Calculated properties

[BEEF-vdW] Y6Ga6SeS2 (C2/m, No. 12): electronic density of states near the Fermi level (within about 0.4 eV) = 0.249 states/eV per atom
[r²SCAN] CaPd2Au4(101) (I4/mmm, No. 139), 8.4 Å thick film (remark: doubtful): electronic density of states near the Fermi level (within about 0.2 eV) = 0.333 states/eV per atom
[PET-OMat-S (machine-learned potential)] MnP-type nickel monogermanide: formation energy = -0.29 eV/atom
[r2SCAN+SOC] Y2Au2ZnHg2 (Cm, No. 8) (remark: doubtful: it includes the strain energy of another functional's geometry): enthalpy of mixing ΔH_mix from the C2/m end members Y2Au2Zn3 and Y2Au2Hg3 = -11.54 meV/atom
[PET-OMat-S (machine-learned potential)] NbIr4Al5 (P4/mmm): Voigt–Reuss–Hill shear modulus = 104.7 GPa, E_Hill = 267.8 GPa, second-order elastic constant C11 = 353.1 GPa, second-order elastic constant C12 = 115.2 GPa, second-order elastic constant C13 = 149.6 GPa, second-order elastic constant C33 = 282.0 GPa
[HSE06] InGaB2As4 (P1, No. 1): formation energy = -0.05 eV/atom
[MACE-MPA-0 (machine-learned potential)] Y2Ni6B(111) (Fm-3m, No. 225), 4.5 Å thick film: γ_surf = 1.25 J m⁻²
[SCAN] ordered W0.4Mo0.6N (P-6m2, No. 187), N-site P (P_N) (site 1 of 3), x_P = 20%: electronic density of states near the Fermi level (within about 0.4 eV) = 0.568 states/eV per atom
[OFR2] Co2ZrSi2 (I4/mmm, No. 139), Si-site As (As_Si), 1 in every 10 substituted (remark: doubtful: it includes the strain energy of another functional's geometry): ΔE_sub = 0.53 eV
[HSE06] 15R-carborundum, Si-site Ir (Ir_Si) (site 2 of 5), 1 in every 20 substituted (remark: doubtful: the moment doesn't fit the electron count, so bands are partly filled on this k-mesh): calculated max. energy gap near E_F = 0.898 eV, calculated E_gap (HOMO-LUMO) = 0.000 eV, net spin magnetic moment per cell = 0.750 μ_B, maximum spin magnetic moment on a single atom = 0.445 μ_B [lab value: undoped SiC (15R, R3m): band gap = 2.99 eV]
[r²SCAN] La4YGa5(110) (P4/mmm, No. 123), 5.2 Å thick film: average nearest-neighbor distance = 3.162 Å, slab thickness between the outermost nuclei = 3.244 Å, shortest interatomic distance d_min = 3.040 Å
[PBEsol] SrMgLaIn (P4mm), (110) surface, 8.4 Å film: electronic density of states near the Fermi level (within about 0.2 eV) = 0.902 states/eV per atom